DFT results

Q: What does PBEsol give for a (010) slab of Ru6MnV5 [#65] (film 18.9 angstroms in thickness) (remark: not the ground state)?
A: The density of states N(E) averaged over approximately EF ± 0.2 eV is 1.032 states/eV per atom, the spin polarization near the Fermi level is 5.75 % and the largest on-site spin moment is 3.358 μ_B.

Task: estimate the HSE06 result for a (010) slab of LaN2 [#15] (film 4.1 angstroms in thickness).
Answer: density of states N(E) averaged over approximately EF ± 0.2 eV 0.593 states/eV per atom

Q: What does PBEsol give for a (100) slab of Al5Ni2Zr [#139] (film 4.0 angstroms in thickness)?
A: The density of states N(E) averaged over approximately EF ± 0.2 eV is 0.850 states/eV per atom.

Q: What does PBEsol give for a (110) slab of Y2SbTe [#123] (film 15.3 angstroms in thickness) (remark: doubtful)?
A: The density of states N(E) averaged over approximately EF ± 0.2 eV is 0.419 states/eV per atom.

Q: What does HSE06 give for a (110) slab of NiPd5 [#123] (film 7.7 angstroms in thickness)?
A: The density of states N(E) averaged over approximately EF ± 0.2 eV is 0.361 states/eV per atom, the spin polarization near the Fermi level is -26.60 % and the largest on-site spin moment is 1.521 μ_B.

Task: estimate the HSE06 result for a (100) slab of Co2BaB2 [#139] (film 12.6 angstroms in thickness).
Answer: density of states N(E) averaged over approximately EF ± 0.2 eV 0.294 states/eV per atom

Q: What does r2SCAN give for a (110) slab of Al7Ag3 [#12] (film 5.8 angstroms in thickness) (remark: doubtful)?
A: The density of states N(E) averaged over approximately EF ± 0.2 eV is 0.288 states/eV per atom.

Q: What does r2SCAN+SOC give for the (100) surface of Hf4Rh3Zn [I4/mmm] (6.9 Å film)?
A: The density of states N(E) averaged over approximately EF ± 0.2 eV is 0.578 states/eV per atom.

Q: What does HSE06 give for a (010) slab of Cu5Ni [#38] (film 5.0 angstroms in thickness)?
A: The density of states N(E) averaged over approximately EF ± 0.2 eV is 0.199 states/eV per atom.

Q: What does N12 give for Mn3B4 [#71]?
A: The density of states N(E) averaged over approximately EF ± 0.2 eV is 0.631 states/eV per atom, the spin polarization near the Fermi level is 17.13 % and the largest on-site spin moment is 1.883 μ_B.
When it is measured, the ordered moment is 2.92 μB (powder, for Mn, Mn at 2(c) site, neutron diffraction).

Q: What does LDA give for a (001) slab of PdPS [#198] (film 8.7 angstroms in thickness)?
A: The density of states N(E) averaged over approximately EF ± 0.2 eV is 0.432 states/eV per atom.

Q: What does HSE06 give for a (10-10) slab of Ga2Au3Pd3 [#189] (film 18.3 angstroms in thickness)?
A: The density of states N(E) averaged over approximately EF ± 0.2 eV is 0.301 states/eV per atom.

Q: What does vdW-DF2 give for a (10-10) slab of Ni2Pd [#164] (film 6.7 angstroms in thickness)?
A: The density of states N(E) averaged over approximately EF ± 0.2 eV is 1.746 states/eV per atom, the spin polarization near the Fermi level is -66.88 % and the largest on-site spin moment is 0.758 μ_B.

Task: estimate the PBEsol result for a (101) slab of body-centered tetragonal Ga (film 9.5 angstroms in thickness) (remark: doubtful).
Answer: density of states N(E) averaged over approximately EF ± 0.2 eV 0.300 states/eV per atom

Task: estimate the PBEsol result for the (010) surface of Hf2ZrIn3 [Cmmm] (19.7 Å film) (remark: doubtful).
Answer: density of states N(E) averaged over approximately EF ± 0.2 eV 0.681 states/eV per atom

Q: What does PBEsol give for a (110) slab of CuRuNb [#107] (film 9.1 angstroms in thickness)?
A: The density of states N(E) averaged over approximately EF ± 0.2 eV is 0.744 states/eV per atom.

Task: estimate the mBEEF result for the (110) surface of VNi2Zn [P4/mmm] (7.2 Å film).
Answer: density of states N(E) averaged over approximately EF ± 0.2 eV 0.904 states/eV per atom

Task: estimate the LDA result for a 2D slab of Pt2TiTa2Se10 [#8] (thickness 1 layer).
Answer: density of states N(E) averaged over approximately EF ± 0.2 eV 0.365 states/eV per atom

Q: What does r2SCAN give for the (010) surface of HfNiSi3 [Cmmm] (10.1 Å film)?
A: The density of states N(E) averaged over approximately EF ± 0.2 eV is 0.447 states/eV per atom.

Task: estimate the HSE06 result for a (10-10) slab of Al2AgAu2Sr [#164] (film 11.5 angstroms in thickness).
Answer: density of states N(E) averaged over approximately EF ± 0.2 eV 0.328 states/eV per atom

Q: What does HSE06 give for a (11-20) slab of Al6Cu3Mn [#156] (film 6.1 angstroms in thickness) (remark: doubtful)?
A: The density of states N(E) averaged over approximately EF ± 0.2 eV is 0.259 states/eV per atom and the spin polarization near the Fermi level is -34.87 %.

Task: estimate the LDA result for a (001) slab of Al5Fe [#51] (film 13.9 angstroms in thickness).
Answer: density of states N(E) averaged over approximately EF ± 0.2 eV 0.548 states/eV per atom

Task: estimate the r2SCAN+rVV10 result for a (100) slab of PdCoP [#129] (film 7.1 angstroms in thickness) (remark: doubtful).
Answer: density of states N(E) averaged over approximately EF ± 0.2 eV 0.551 states/eV per atom

Task: estimate the PBEsol result for Ti2CrTe4 [#12].
Answer: density of states N(E) averaged over approximately EF ± 0.2 eV 0.698 states/eV per atom, spin polarization near the Fermi level 18.23 % and largest on-site spin moment 2.988 μ_B